DFT results

TaZrS4 (P2/m) by DFT-PBE (remark: doubtful: it includes the strain energy of another functional's geometry) → formation enthalpy -1.32 eV/atom
KCeTiO4 (P4/nmm) by MACE-MPA-0 (machine-learned potential) → formation enthalpy -3.09 eV/atom
PtCoNi6 (R-3m) by DFT-PBEsol → formation enthalpy 0.09 eV/atom
ordered AgAsS1.5Te1.5 (Cm) by DFT-PBEsol → formation enthalpy 0.05 eV/atom